Formula	Symmetry	Case	Method	Remark	Result
(100) GdCuAs₂ surface	P4/nmm	t_film = 7.9 Å	PBE	doubtful	electronic density of states near the Fermi level (within about 0.2 eV) 0.286 states/eV per atom; spin polarization near the Fermi level -6.66 %
Bi₂AlGaO₆	R3	-	PBE+D3(BJ)	-	average electron effective mass 0.52 m₀
high-temperature clinoenstatite (MgSiO3)	C2/c	(001) surface, 4.9 Å film	PBE+D3	-	ionization potential (IP) 5.62 eV
NbSn₂S₄Se₂	P3m1	-	PBE+D3(BJ)	-	electronic density of states near the Fermi level (within about 0.4 eV) 0.255 states/eV per atom
NaBi	P4/mmm	(110) surface, 4.8 Å film	r2SCAN	-	electronic density of states near the Fermi level (within about 0.2 eV) 0.253 states/eV per atom
(11-20) PdHfO₃ surface	R-3	t_film = 8.2 Å	PBE	doubtful: the cells may differ in a second way, such as a distortion that only some of them made, so their differences needn't come from the stated change	conduction band minimum below the vacuum level 5.26 eV
TaVN	P4/nmm	-	PET-OMat-S (machine-learned potential)	-	heat of formation -0.89 eV/atom
Hf2ZrS3Se3	-	neutral Zr-on-Hf antisite (next to 5 S and 1 Se) in a sheet, 27-atom cell	HSE06	-	conduction band minimum below the vacuum level 4.88 eV